First-principles data

According to DFT-PBEsol, K4H3F (I4/mmm) has an average volume per atom of 21 Å³/atom.
According to DFT-PBEsol, tetragonal MgBeSi2As4 (I-4) has an average volume per atom of 21 Å³/atom.
At the DFT-HSE06 level, trigonal LaPtSbO6 (11-20) (P312) (7.9 Å film) shows an average nearest-neighbor distance ⟨dNN⟩ of 1.973 angstrom, a distance between the top and bottom atomic planes of the slab of 7.146 angstrom and a shortest interatomic distance of 1.873 angstrom.
At the DFT-HSE06 level, orthorhombic SnS (010) (P212121) (14.8 Å film) shows an average nearest-neighbor distance ⟨dNN⟩ of 2.555 angstrom, a distance between the top and bottom atomic planes of the slab of 13.37 angstrom and a shortest interatomic distance of 2.479 angstrom.